{"compound": "Nb5Co4Ge", "space_group": "C2/m", "method": "r²SCAN", "heat of formation [eV/atom]": -0.19}